Compound  Symmetry  System  Method  Remark  Result
InAsS3  -  neutral As antisite on the S site (next to 2 As and 1 In) in a sheet, supercell of 20 atoms  DFT (r2SCAN)  doubtful  work function 5.85 eV
Ru-Sn compound RuSn2  I4/mcm, #140  -  hybrid DFT (HSE06)  -  density of states within about 0.4 eV of the Fermi level 0.469 states/eV per atom
Pt-Au compound PtAu  Cmmm, #65  (100) face, 8.3 Å thin film  EAM (force field)  -  surface energy 1.63 J/m2
magnesium zinc telluride MgZn6Te7  R3m, #160  neutral Te antisite on the Zn site (site 6 of 6), 42-atom host supercell, chemical potentials taken from the elemental phases  hybrid DFT (HSE06)  doubtful: it includes the strain energy of another functional's geometry  formation energy 3.27 eV